Co at the Σ11 (113)[1-10] symmetric tilt grain boundary in fcc Cu, substituting for Cu, 3.14 solute atoms per nm² / LDA + Landauer transport (remark: the same calculation in r2SCAN missed its lab check on pure metals' clean boundaries; the solute hardly binds there; the solute's site lies off the boundary plane; the functionals differ widely on the added resistance; what a magnetic solute adds depends strongly on the functional; may not be converged) / increase in resistance-area product over the clean boundary: 0.257 fΩ m² / resistance–area product (RA): 0.321 fΩ m² / mean electron reflectance: 26.7 % / Landauer conductance per unit area: 0.8333 ×10¹⁵ S/m²
N solute at the (20-21)[1-210] STGB in hcp Ru, interstitial solute, 4.18×10¹⁴ atoms/cm² / LAK + Landauer transport (remark: the same calculation in r2SCAN missed its lab check on pure metals' clean boundaries; may not be converged) / increase in resistance-area product over the clean boundary: 0.074 fΩ m² / resistance–area product (RA): 0.540 fΩ m² / mean electron reflectance: 44.8 % / Landauer conductance per unit area: 0.8294 ×10¹⁵ S/m²
Mo substituting for Al at the Σ5 (310)[001] symmetric tilt grain boundary in CsCl-type RuAl, 1.18 solute atoms per nm² / r2SCAN + Landauer transport (remark: this method missed its lab check on pure metals' clean boundaries; the solute hardly binds there; the solute's site lies off the boundary plane; may not be converged) / increase in resistance-area product over the clean boundary: 0.030 fΩ m² / resistance–area product (RA): 2.43 fΩ m² / mean electron reflectance: 76.0 % / Landauer conductance per unit area: 0.3134 ×10¹⁵ S/m²
interstitial C at the asymmetric 52.2° grain boundary (3 -4 0)/(2 -11 10) (Σ75) in bcc Mo, site ranked 2 of 140 from the most stable by a learned potential, 0.67 solute atoms per nm² / r2SCAN + Landauer transport (remark: this method missed its lab check on pure metals' clean boundaries) / increase in resistance-area product over the clean boundary: 0.014 fΩ m² / resistance–area product (RA): 0.958 fΩ m² / average electron reflection coefficient, incident from the (3 -4 0) grain: 53.4 % / average electron reflection coefficient, incident from the (2 -11 10) grain: 52.7 % / Landauer conductance per unit area: 0.5532 ×10¹⁵ S/m²
O interstitial at the Σ3 (112)[1-10] symmetric tilt grain boundary of CsCl-type NiAl, 4.98 solute atoms/nm² / PBEsol + Landauer transport (remark: the same calculation in r2SCAN missed its lab check on pure metals' clean boundaries) / increase in resistance-area product over the clean boundary: 0.588 fΩ m² / resistance–area product (RA): 0.869 fΩ m² / mean electron reflectance: 47.7 % / Landauer conductance per unit area: 0.5489 ×10¹⁵ S/m²
Zn at the Σ11 [1-10] symmetric tilt grain boundary with (113) boundary plane in fcc Rh, substitutional at Rh site, 1.19 solute atoms/nm² / PBEsol + Landauer transport (remark: the same calculation in r2SCAN missed its lab check on pure metals' clean boundaries; may not be converged) / increase in resistance-area product over the clean boundary: 0.048 fΩ m² / resistance–area product (RA): 0.249 fΩ m² / mean electron reflectance: 36.9 % / Landauer conductance per unit area: 1.482 ×10¹⁵ S/m²